Calculated properties

DFT (LDA) gives W3GeSi5(010) [Fmm2, orthorhombic] (d_slab = 6.9 Å) (remark: doubtful: it includes the strain energy of another functional's geometry) a surface energy of 2.64 J/m².
DFT (r2SCAN) predicts that CdMgZn2S3Se [Cm, monoclinic] has a hole eff. mass (directional harmonic avg.) of 0.481 m_0 and an enthalpy of mixing ΔH_mix from the R3m end members CdZn3S3Se and CdMg3S3Se of 5.567 meV/atom.